the (20-1) monoclinic La4 O9 Y2 surface (C2/m, no. 12) was studied in r2SCAN, where its ionization potential (IP) equals 5.76 eV.